Simulation summary

an isolated pair of neutral Os and Au atoms, lowest electronic state found, relative to the separate atoms
functional: scalar-relativistic r²SCAN
remark: not checked against measurements; lacks spin-orbit coupling, which matters here
E_int at R = 2 Å: 0.466 eV
E_int at R = 2.2 Å: -1.764 eV
E_int at R = 2.4 Å: -2.369 eV

polar orthorhombic HfO2 (space group 29) with cation-site Al at 18.8% and compensating O vacancies on 4.69% of the O sublattice, stress-free, one quasi-random Hf26Al6O61 cell, uniform polarization reversal with oxygen crossing the cation planes, through Pbcm
functional: LDA
remark: not checked against measurements; the polar phase is strongly distorted
ferroelectric switching energy barrier: 146.2 meV per formula unit
ΔE between final and initial polarization states, E_final − E_initial, with dopants kept on their original sites: -11.7 meV per formula unit
spontaneous polarization P_s (half the switched charge along c): 82.0 μC/cm2

vacancy-compensated antipolar Pbca-Hf0.5Zr0.5O2 (6.25 cation% Al, 3.12 cation% Ce, 1.56% of O sites vacant), stress-free, one quasi-random Zr15Hf14Al2CeO63 cell
functional: PBEsol
remark: not checked against measurements
shortest lattice parameter of the pseudocubic cell: 5.008 Å
intermediate pseudocubic lattice parameter: 5.046 Å
length of the longest pseudocubic cell edge: 5.211 Å

wurtzite GaN (P63mc), Mn on Ga's site, charge 0, spin 2, about C3v symmetry, nucleus: N with 3 Ga at 1.92 to 1.96 Å and 1 Mn at 2.00 Å, 2.0 Å from the atom with the most spin, mean of 3 alike
functional: HSE06
l = 1 component of the spin population in the atom's PAW sphere: 0.015 electrons